Computed values

crystal & space group & case & theory & remark & result \\
\hline
am-SiO$_{2}$ with a surface OH concentration of 4.1 per nm² & - & F atom (bonded to Ta; F-Ta 1.87 Å; one of 4 alike) of intact adsorbed TaF5, coverage 0.69 per nm² & HSE06 ΔSCF on r²SCAN+rVV10 geometries & not checked against measurements; one small patch, and a learned potential made the glass; the surface is metastable, as it has a lower form & core-level F 1s binding-energy shift (relative to F bonded to Ta in gaseous TaF5, 1.84 Å from its heavy neighbour) -1.99 eV \\
InGaZnO$_{4}$ in the amorphous phase & - & In atom (bonded to 6 O; 3.70 Å from the defect) at an O vacancy holding one H (charge +1; as H on metal; the missing O was bonded to 1 In, 1 Ga and 2 Zn; nearest metals Ga at 1.9 Å, In at 2.3 Å, Zn at 2.6 Å, Zn at 3.1 Å and In at 3.6 Å) & LAK on r²SCAN geometries & such values missed their lab check, which had only other elements; a learned potential made the glass; includes a lasting rearrangement of the glass & quadrupole coupling C_Q of ¹¹⁵In -142 MHz \\
β-Si$_{3}$N$_{4}$(0001) slab capped with 6.0 OH/nm² and 6.0 NH/nm² & - & etch step (*N)SiF3 + HF(g) + HF(g) → *NH + HF(g) + SiF4(g) (HF breaking the last Si-N back bond, with a second HF as the proton's relay; once the site has reacted with 2 HF), 1.50 nm² cell & transition-state theory on r²SCAN+rVV10 & this method missed its lab check on barriers; the surface is metastable, as it has a lower form & log10 of the rate constant of crossing the barrier in s⁻¹ (from the adsorbed state, 25 °C) -11.6; log10 of the rate constant of crossing the barrier in s⁻¹ (from the adsorbed state, 250 °C) -1.6; log10 of the rate constant of crossing the barrier in s⁻¹ (from the adsorbed state, 600 °C) 3.7 \\
extra K atom in porous organosilicate glass (SiCOH) with two methyl groups to three Si & - & charge +1, mean over cells & RPA on r²SCAN's orbitals & not checked against measurements; the glass is a bond-switching model; from 1 of 3 cells & change from r2SCAN in the barrier to migrate 10 Å from its lowest site 0.02 eV \\
isolated Ni adatom on Co(0001) & - & - & RPBE & the same calculation in r2SCAN+rVV10 missed its lab check on barriers & hopping diffusion barrier in the easiest direction 0.142 eV \\
wurtzite AlN with Ga on 12.5% of the cation sites and La on 12.5% of the cation sites & - & stress-free, one quasi-random Al36Ga6La6N48 cell, single domain & r2SCAN & not checked against measurements & elastic constant C11 301 GPa; elastic constant C12 128 GPa; elastic constant C13 105 GPa; elastic constant C33 308 GPa; elastic constant C44 84 GPa \\
pseudomorphic Al0.5Ga0.5N on GaN(0001) & - & mean line of the regular Ga atoms inside the Al0.5Ga0.5N in a stack & PBEsol ΔSCF on HSE06 geometries & one small model of the interface; the alloy is an ordered stand-in; includes this model's interface dipole & core-level Ga 2p binding-energy shift (relative to the mean line inside the GaN) 0.19 eV \\
substitutional defect F_Se in an unsupported 2H-WSe$_{2}$ sheet one monolayer thick & - & - & r²SCAN+rVV10+SOC & such values missed their lab check & transition level above valence band (+1/0) 0.53 eV; transition level below conduction band (+1/0) 0.89 eV; transition level relative to the vacuum level (+1/0) -4.56 eV; transition level above valence band (0/-1) 1.46 eV; transition level below conduction band (0/-1) -0.05 eV; transition level relative to the vacuum level (0/-1) -3.63 eV \\
O vacancy near the interface of a HfO$_{2}$ and SiO$_{2}$ bilayer on Si(001), HfO$_{2}$ outermost & - & 4.5 Å into the amorphous HfO2 from interface 2, the first interface of SiO2 with HfO2, at a site bonded to 3 Hf & HSE06 & one site in one model; shallow levels aren't counted; a lower structure may be missing & stable charge across the gap of Si 2 e \\
lone ruthenium adatom on a pseudomorphic Au monolayer film on W(110) & - & - & r²SCAN+rVV10 & the added element's arrangement is assumed & distance to the nearest Au atom (at the easiest hop's saddle) 2.57 Å; height above the clean surface's outermost atom (at the easiest hop's saddle) 2.02 Å; Bader charge (at the easiest hop's saddle) 0.34 e; magnitude of its Hirshfeld spin moment (at the easiest hop's saddle) 2.85 μB \\
molybdenum cluster (n = 6) on a monolayer MoS$_{2}$ support & - & unreacted with the surface & rev-vdW-DF2 & the same calculation in r2SCAN+rVV10 missed its lab check & energy of the heaped or upright form less the flat-lying form -2.29 eV \\
reaction CO* → C* + O* on Sc/Si-terminated ScSi(010) (axes c < a < b) & - & - & optB88-vdW//rev-vdW-DF2 & the same calculation in rev-vdW-DF2 missed its lab check; the program warned about an electronic state & activation barrier from the adsorbed reactant 0.56 eV; energy of the transition state relative to the gas-phase reactant -1.13 eV \\
Cu(100) at a terrace loading of 1.0 I/nm² & - & etch step *CuI + *I → CuI2(g) (the Cu is an adatom, and takes I from the terrace), 1.01 nm² cell & r²SCAN+rVV10 & - & zero-point correction to the activation barrier 0.00 eV \\
3C-SiC & F$\bar{4}$3m, No. 216 & Se replacing C, charge +2, no free-carrier scattering, 1e20 defects/cm³ & HSE06 (partly with r²SCAN force constants) + T-matrix and Boltzmann transport & the same calculation in r2SCAN missed its lab check on dopants that give free carriers & mean phonon-defect scattering rate from the mass change alone (2 THz) 0.44 ns⁻¹; mean phonon-defect scattering rate from the mass change alone (3 THz) 3.0 ns⁻¹; mean phonon-defect scattering rate from the mass change alone (4 THz) 15 ns⁻¹; mean phonon-defect scattering rate from the mass change alone (6 THz) 240 ns⁻¹; mean phonon-defect scattering rate from the mass change alone (8 THz) 110 ns⁻¹; mean phonon-defect scattering rate from the mass change alone (12 THz) 60 ns⁻¹ \\
dissociation of adsorbed EtCp into cyclo[C(CHCH$_{3}$)CHCHCHCH]* and H* on the Mo(110) surface & - & - & RPBE//rev-vdW-DF2 & - & activation barrier from the adsorbed reactant 0.35 eV \\
cubic NiSi$_{2}$ & Fm$\bar{3}$m, No. 225 & (311) face, outer planes as cut: Ni/Si/Si/Ni at depths of 0.0/0.4/1.2/1.6 Å & r²SCAN+rVV10//rev-vdW-DF2 & not checked against measurements & surface energy (at mid-range chemical potentials) 2.01 J/m2 \\
gaseous TiCl2(OEt) & - & name: dichloro(ethoxo)titanium & ωB97X-D3(BJ) & - & zero-point energy 1.994 eV \\
a-ZrO$_{2}$/a-Al$_{2}$O$_{3}$ stack & - & O atom (bonded to 2 Al at 1.87 to 1.89 Å and 2 Zr at 2.19 to 2.21 Å; 0.4 Å into the amorphous ZrO2 from the interface) in a stack & HSE06 ΔSCF & atoms' shifts narrowly missed their lab check; one small model of the interface & core-level O 1s binding-energy shift (relative to the mean line inside the amorphous ZrO2) 0.60 eV \\
Ta2C & P-3m1 & Ni migration by the interstitial mechanism & PBEsol on r²SCAN geometries & not checked against measurements & migration barrier (within the (001) plane) 2.79 eV; upper bound on the migration barrier (in all three dimensions) 4.08 eV; solution energy at the highest saddle (against bulk Ni) 6.20 eV \\
gas-phase dissociation EtCHO → C2H5 + HCO & - & parent molecule: propanal & PBE0-D3(BJ)//ωB97X-D3(BJ) & not checked against measurements & bond dissociation energy at 0 K 3.48 eV \\
IrSi & Pnma & (201) surface, outer planes as cut: Ir/Si/Si/Ir at depths of 0.0/0.4/0.7/1.1 Å, axes: 5.6 × 3.3 × 6.3 Å & r²SCAN+rVV10//rev-vdW-DF2 & not checked against measurements & surface energy 2.86 J/m2 \\
interstitial H2O (molecular or as 2 OH) in a-In-Ga-Zn-O with In:Ga:Zn = 5:1:3 & - & at a site beside a void where it rests at charge 0 as two hydroxyls, with O bonded to In at 2.11 Å, Zn at 2.12 Å, In at 2.28 Å, and O bonded to Zn at 2.13 Å, In at 2.28 Å, Zn at 2.37 Å, Zn at 2.50 Å & DD-PBE0 & a learned potential made the glass; not checked against measurements, and a related check on crystals missed; one site in one model & energy as two hydroxyls less that as the whole molecule -0.94 eV \\
hydrogenated amorphous silicon carbon nitride (SiCN:H) with 39 at.% H (model composition Si$_{36}$N$_{22}$C$_{28}$H$_{54}$) & - & one NO molecule, at one cell's bottleneck, centred 2.06 Å from the nearest atom of the undisturbed glass, closest contact N to H 2.21 Å & r²SCAN+rVV10 & not checked against measurements; the glass is a bond-switching model; the search can miss sites where the gas takes an electron or reacts; the barrier is only a lower bound for its path; the top is approximate, as no saddle converged & barrier to permeation (highest point of the easiest path through the glass, relative to the free gas) -0.06 eV; barrier to diffusion (highest point of the easiest path through the glass, relative to the lowest site) 0.24 eV; zero-point correction to the barrier to permeation 0.03 eV \\
T-phase (P4mm) KNbO$_{3}$ (001) layer between two grounded Al (001) contacts & - & 17 cation planes thick, ending in NbO2, fcc Al strained to fit the film, abrupt single-domain model & RPBE on r²SCAN+rVV10 geometries & the same calculation in HSE06 missed its lab check; sensitive to the k-mesh; carriers spilled into the film in r2SCAN+rVV10, so barriers and fields reflect a pinned band edge, not the interface & electron barrier (interface that the polarization points away from) -0.37 eV; electron barrier (interface that the polarization points toward) -0.35 eV; hole barrier (interface that the polarization points away from) 2.01 eV; hole barrier (interface that the polarization points toward) 1.99 eV \\
amorphous SiO$_{2}$ containing one OH for every six silicon atoms (simulated as Si$_{36}$O$_{75}$H$_{6}$) & - & one CH4 molecule, at one cell's bottleneck, in a ring of 7 Si and 7 O atoms, centred 2.1 Å from the nearest atom of the undisturbed glass, closest contact H to O 2.04 Å & PBE0-D3(BJ) on r²SCAN+rVV10 geometries & not checked against measurements; the glass is a bond-switching model; counted from a lower form of the glass; a lower path may be missing & barrier to permeation (highest point of the easiest path through the glass, relative to the free gas) 1.72 eV; barrier to diffusion (highest point of the easiest path through the glass, relative to the lowest site) 1.98 eV \\
amorphous Al2O3 with 7.2 OH per nm² & - & Mo(CO)6 adsorbed on a full inhibitor layer of butyl(dimethylamino)dimethylsilane (bound by SiMe2(nBu)(NMe2) + H* → SiC6H15* + C2H7N; 2.7 per nm²), 1.11 nm² cell, gas at 10 Pa & transition-state theory on HSE06-D3(BJ)//r²SCAN+rVV10 & not checked against measurements; one patch of a glass that a learned potential made; the slab has a lower form; with estimated vibrations & log10 of the equilibrium fractional coverage by the intact molecule, ignoring reactions (250 °C) -8.6 \\
SiMe3(OMe) adsorbed on bare Ge(100), with buckled dimers (p(2×2)) & - & coverage 0.78 per nm², intact & RPA@PBEsol//r²SCAN+rVV10 & not checked against measurements & adsorption energy (negative if bound) -0.84 eV \\
CH$_{3}$C/Rh(111) & - & - & rev-vdW-DF2 & - & net Bader charge on the adsorbate -0.18 e; work function change on adsorption (one adsorbate per 1.01 nm²) -0.44 eV; highest harmonic wavenumber of the adsorbate 2983 cm-1 \\
atomic F adsorbed on hydroxylated hexagonal La2O3(0001), with 10.0 OH per nm² & - & coverage 0.83 per nm² & rev-vdW-DF2//r²SCAN+rVV10 & not checked against measurements; one of several forms of this termination; the surface is metastable, as it has a lower form & adsorption energy (negative if bound) -3.60 eV; adsorption energy (against half a free F2 molecule) -2.42 eV \\
gas-phase reaction [AlMe2Et]2 → 2 AlMe2Et & - & - & a collision-limit estimate on ωB97M-V//PBE0-D3(BJ) & not checked against measurements & log10 of an upper bound on the high-pressure rate constant in s⁻¹ (200 °C) 12.4 \\
gaseous As(OEt)2⁺ & - & singlet, cation of: diethoxoarsenic & ωB97X-D3(BJ) & - & shortest As-O distance (center to ligand) 1.676 Å; longest As-O distance (center to ligand) 1.696 Å; O-As-O angle 100 degrees \\
substrate-free Hf$_{0.5}$Zr$_{0.5}$O$_{2}$ film with a thickness of 5 cation layers, cut parallel to the (111) plane of the polar Pca21 crystal & - & polar axis c, Hf and Zr in alternate planes, with 1 × (O replaced by N on the positive face and O replaced by F on the negative face) per 45 Å² cell & r²SCAN+rVV10 & not checked against measurements & surface stress along the cell's 7.14 Å edge (positive if tensile) 3.84 N/m; surface stress perpendicular to the cell's 7.14 Å edge (positive if tensile) 3.37 N/m; magnitude of the shear surface stress along the cell's 7.14 Å edge 0.37 N/m \\